DFT results

Crystal	Symmetry	Case	Functional	²⁷Al nuclear quadrupole coupling constant (NQCC) [MHz]	net spin within the atom's Voronoi cell [electrons]
α-Al2O3	R-3c	Y on Al's site next to Zr on Al's site, charge 0, spin 1/2, about C3 symmetry, nucleus: Al with 6 O at 1.84 to 2.01 Å, 3.52 Å from the atom with the most spin, mean of 3 alike	PBEsol on HSE06 geometries	-4.31	0.001
wurtzite AlN	P6_3mc	Li–O defect pair (Li_Al–O_N), charge 0, spin 1/2, about Cs symmetry, nucleus: Al with 4 N at 1.87 to 1.89 Å, 1.89 Å from the atom with the most spin	r²SCAN on HSE06 geometries	3.37	-0.001